Calculations on a C atom (bonded to H and 2 C, and to 2 Ta of the surface) of intact adsorbed hexafluoroacetylacetone (enol) on clean Ta(110) (coverage 0.81 per nm²) with RPBE ΔSCF on r2SCAN+rVV10 geometries (remark: not checked against measurements) yield a core-level C 1s binding-energy shift (relative to C bonded to H and 2 C in gaseous Hhfac, after adding the adsorbate-free surface's work function) of -2.45 eV.
With RPBE ΔSCF on r2SCAN+rVV10 geometries, we obtain for a C atom (bonded to 2 H and C, and to 2 Co of the surface) of intact adsorbed AlEt3 on clean Co(0001) (coverage 1.19 per nm²) (remark: not checked against measurements; partly dissociated, with a bond stretched by over 18%; at best metastable, as a reacted form is lower) a core-level C 1s binding-energy shift (relative to C bonded to 2 H, C and Al in gaseous AlEt3, after adding the adsorbate-free surface's work function) of -0.36 eV.
With HSE06 ΔSCF on r2SCAN+rVV10 geometries, we obtain for a C atom (bonded to 3 H and O; one of 3 alike) of intact adsorbed Si(nPr)(OMe)3 on monoclinic ZrO2(-111) hydroxylated to 4.5 bridged OH groups/nm² (coverage 0.75 per nm²) (remark: not checked against measurements; a bond of the surface opens) a core-level C 1s binding-energy shift (relative to C bonded to 3 H and O in gaseous Si(nPr)(OMe)3, a mean over 3 such atoms) of -0.44 eV.
With HSE06 ΔSCF on r2SCAN+rVV10 geometries, we obtain for a C atom (bonded to 3 H and C; one of 4 alike) of intact adsorbed SiH2(NEt2)2 on (-111)-oriented monoclinic HfO2 after surface hydroxylation (2.3 × 10¹⁴ terminal and 2.3 × 10¹⁴ bridging OH groups/cm²) (coverage 0.57 per nm²) (remark: not checked against measurements) a C 1s chemical shift with respect to C bonded to 3 H and C in BDEAS vapor of -0.71 eV.
Calculations on a C atom (in C4H9Cl2HfO; bonded to 3 H and C; one of 3 alike) of the adsorbed product of the step O-HfCl3* + tBuOH → O-HfCl2(OtBu)* + HCl (earlier: HfCl4 binds at O-H and loses Cl as HCl) on α-cristobalite SiO2(101) with 4.9 single silanols per nm² (coverage 0.61 per nm²) with r2SCAN ΔSCF on r2SCAN+rVV10 geometries (remark: not checked against measurements; the product may have lower forms) yield a core-level C 1s binding-energy shift (relative to C bonded to 3 H and C in gaseous tBuOH) of -0.38 eV and an initial-state part of the C 1s shift (relative to C bonded to 3 H and C in gaseous tBuOH) of 0.34 eV.
Calculations on a C atom (bonded to 3 H and C; one of 2 alike) of intact adsorbed acetylacetone (enol) on clean, dimerized Si0.5Ge0.5(100) with p(2x2) dimer buckling (coverage 0.82 per nm²) with HSE06 ΔSCF on r2SCAN+rVV10 geometries (remark: not checked against measurements; one random arrangement of the alloy) yield a C 1s core-level shift relative to C bonded to 3 H and C in gas-phase Hacac, averaged over 2 such atoms of -1.50 eV.
With HSE06 ΔSCF on r2SCAN+rVV10 geometries, we obtain for a C atom (in C8H13Pt; bonded to H, 2 C and Pt; one of 2 alike) of reacted Pt(MeCp)Me3 (split into C8H13Pt (on Ga and N) and CH3 (on Ga)) on clean (10-10) surface of GaN (coverage 1.01 per nm²) (remark: not checked against measurements; other products may be lower) a core-level C 1s binding-energy shift (relative to C bonded to H, 2 C and Pt in gaseous Pt(MeCp)Me3, a mean over 4 such atoms) of -0.37 eV.
With HSE06 ΔSCF on r2SCAN+rVV10 geometries, we obtain for a C atom (in CO; bonded to O, and to N and Si of the surface) of reacted CO (inserted into a surface Si-N bond) on amorphous Si3N4 surface with F and NH densities of 4.3 and 4.3 nm⁻², respectively (coverage 0.86 per nm²) (remark: not checked against measurements; one small patch, and a learned potential made the glass; the surface is metastable, as it has a lower form; other products may be lower; less sure, as electrons probably drifted into a level that the hole pulls down) a C 1s core-level shift (CLS) from the line of C bound to O in gas-phase CO of -4.45 eV.
With HSE06 ΔSCF on r2SCAN+rVV10 geometries, we obtain for a C atom (in C6H17HfN2O; bonded to 2 H, N and C; C-N 1.49 Å, C-C 1.52 Å) of the adsorbed product of the step O-Hf(NEtMe)3* + H2O → O-Hf(NEtMe)2(OH)* + HNEtMe (earlier: Hf(NEtMe)4 binds at O-H and loses NEtMe as HNEtMe) on amorphous InGaZnO4 surface with OH at an areal density of 6.9 nm⁻² (coverage 0.86 per nm²) (remark: not checked against measurements; one small patch, and a learned potential made the glass; the surface is metastable, as it has a lower form; the product may have lower forms) a C 1s CLS relative to C bonded to 2 H, one N and one C in an isolated Hf(NEtMe)4 molecule of -0.65 eV.
With PBEsol ΔSCF on r2SCAN+rVV10 geometries, we obtain for a C atom (in C4H10AlO; bonded to 3 H and Al) of the adsorbed product of the step O-H* + AlMe2(OiPr) → O-AlMe(OiPr)* + CH4 on ZnO(10-10) (wurtzite), hydroxylated, with 3.0 terminal OH/nm², 3.0 bridging OH/nm² and 3.0 H2O/nm² (coverage 0.75 per nm²) (remark: not checked against measurements; the product may have lower forms) a C 1s XPS chemical shift vs. gas-phase DMAI (its C bonded to 3 H and Al) of -1.37 eV.
Calculations on a C atom (in C4H10Al; bonded to 2 H, C and Al; one of 2 alike) of reacted AlEt3 (split into C4H10AlF (with F from the slab, on F) and C2H5 (on Si)) on (2×1)-reconstructed Si(100) surface with each dimer atom capped by one F (coverage 0.85 per nm²) with PBEsol ΔSCF on r2SCAN+rVV10 geometries (remark: not checked against measurements; other products may be lower) yield a C 1s core-level shift vs. C bonded to 2 H, C and Al in gas-phase Al(C2H5)3 of -0.47 eV.
With RPBE ΔSCF on r2SCAN+rVV10 geometries, we obtain for a C atom (bonded to 2 O, and to N and 2 Ta of the surface) of intact adsorbed CO2 on clean, distorted cubic TaN(100) surface (coverage 0.65 per nm²) (remark: not checked against measurements; the thin slab distorts; the surface is metastable, as it has a lower form; the slab is probably too thin, so it may be 0.4 eV off; a bond of the surface opens) a C 1s BE shift from C with 2 bonded O neighbors in CO2 vapor (WF of the adsorbate-free surface added) of -7.05 eV.